compound & symmetry & case & theory & remark & result \\
\hline
ZnTe (F-43m) with Al on 6.25% of the Zn sites (1.1×10²¹ cm⁻³) & - & periodic array of neutral dopants, at the undoped r2SCAN+rVV10 lattice, no spin-orbit coupling & LAK on r²SCAN geometries & not checked against measurements & height of the Fermi level above the conduction band bottom for rigid-band doping of the pure crystal to the same free-electron density 0.572 eV; rigid-band density of states at the Fermi level of the undoped host at the same electron concentration 8.3e+21 per eV per cm³ \\
(0001) face of bare ruthenium & - & ordered monolayer of the phosphonic acid C6H6F9O3P (R-PO(OH)2 → RPO3H* + ½ H2, R = 1H,1H,2H,2H-perfluorohexyl), 2.65 molecules/nm², 1 per cell & rev-vdW-DF2 & this kind of calculation missed its lab check; such changes were mostly too negative & overlayer-induced change in work function ΔW -1.39 eV \\
alpha-quartz SiO2 & P3221 & C on Si's site next to F on O's site, net spin 0 μB at charge +1 and 1 μB at charge 0, in a metastable form at charge +1 & HISS + one-dimensional multiphonon theory with HSE06 coupling & it has rearranged away from the named sites; such values missed their lab check badly, and real capture can be far faster & hole capture cross section by direct multiphonon emission at room temperature for the defect in charge state 0 3.9e-24 cm² \\
gold dialuminide & Fm-3m & Br at an interstitial site, stablest site, Br surrounded by 4 Al and 1 Au atoms, host Au shifted off lattice sites, Br extracted from HBr with H2 evolved & r²SCAN+rVV10 on rescaled r²SCAN geometries & not checked against measurements; the lowest interstitial has a host atom off its site, which may take a high barrier to reach; in the undisturbed crystal it would dissolve less, bind to vacancies much more strongly and perhaps move faster & solution energy E_sol excluding zero-point energy 3.34 eV; zero-point-corrected dissolution energy (zero-point term from r²SCAN) 3.33 eV \\
zirconium disilicide & Cmcm & O at an interstitial site, lowest-energy site, O coordinated by 1 Si and 1 Zr, O from H2O with H2 as by-product & r2SCAN & not checked against measurements & solution energy E_sol excluding zero-point energy 1.03 eV; solution energy E_sol including zero-point energy 0.81 eV \\
β-Si3N4(0001) with 6.0 NH2 and 6.0 NH per nm² & - & reaction N-H* + Ni(iPr-amd)2 → N-Ni(iPr-amd)* + HiPr-amd (first ligand exchange; iPr-amd = N,N'-diisopropylacetamidinato), 1.50 nm² cell & RPBE//r²SCAN+rVV10 & not checked against measurements; its electronic state is in doubt & reaction energy after desorption of the gaseous product, relative to the separated reactants 1.13 eV; desorption energy of the gaseous product -1.33 eV \\
clean monoclinic ZrO2(-111) surface & - & Cl atom (in Cl5W; bonded to W; Cl-W 2.31 Å) of reacted WCl6 (split into Cl5W (on O and Zr) and Cl (on Zr)), adsorbed at a surface density of 0.75 × 10¹⁴ per cm² & HSE06 ΔSCF on r²SCAN+rVV10 geometries & its lab check passed, but had no case like this; other products may be lower; less sure, as electrons probably drifted into a level that the hole pulls down & Cl 2p3/2 BE (vs. E_vac of the adsorbate-free surface, one-point calibration to experiment) 204.39 eV \\
gaseous MoOBr4 & - & name: tetrabromooxomolybdenum & binary-encounter-Bethe (BEB) theory on G0W0 levels//ωB97X-D3(BJ) & not checked against measurements & kiz (Maxwellian, Te = 2 eV) 7.4e-16 m³/s; kiz (Maxwellian, Te = 3 eV) 6.1e-15 m³/s; kiz (Maxwellian, Te = 5 eV) 3.8e-14 m³/s; kiz (Maxwellian, Te = 10 eV) 1.8e-13 m³/s \\